Formula & System & Method & Remark & Single stable charge state over the full range of E_F in the Ge gap [e] \\
\hline
a Ge dangling bond (backed by three Ge) with added H near the interface of GeO2 on Ge(001) (model 2) & 2.3 Å into the Ge from interface 1 & HSE06 & one site in one model; shallow levels aren't counted; a lower structure may be missing & 0.00 \\
Ge dangling bond (backed by three Ge) with added OH near the interface of Al2O3 on Ge(001) & interface 2 (lower Ge(001) face in contact with Al2O3), 0.5 Å into the Ge & HSE06 & one site in one model; shallow levels aren't counted; a lower structure may be missing & 0.00 \\